Computed values

## KRbAg₂Se₂ in #99
r²SCAN+rVV10 results
ΔH_mix relative to KAgSe (P4/nmm) and RbAgSe (P4/nmm): 4.751 meV atom⁻¹